| Crystal | Case | Method | Remark | Calculated mean energy of the lowest minority-spin Ge p level in the gap (above the valence band edge) [eV] | Calculated bottom of the lowest minority-spin Ge p level in the gap (above the valence band edge) [eV] | Calculated top of the lowest minority-spin Ge p level in the gap (above the valence band edge) [eV] | Filling of the lowest minority-spin Ge p level in the gap [%] | Share on Ge of the lowest minority-spin Ge p level in the gap [%] |
|---|---|---|---|---|---|---|---|---|
| germanium-doped c-BN (F-43m) (Ge on 3.12% of N sites, 2.7×10²¹ Ge atoms per cm³) | periodic array of neutral dopants, at the undoped r2SCAN lattice, site symmetry 3m, no spin-orbit coupling | TASK on r2SCAN geometries | not checked against measurements; another form is close in energy, and other methods may prefer it | 2.15 | 1.89 | 2.41 | 100 | 35 |